Calculated properties

formula  symmetry  functional  wavelength of the reflectance dip [nm]  minimum reflectance of the dip [%]
Mg2Ag2Zn3  C2/m  r2SCAN  440  70
YFeSb2  P4/nmm  r2SCAN  460  42
Hf3PtAl3Si2  P-62m  r2SCAN  440  44
Pd6GaSe2  I4mm  r2SCAN  500  58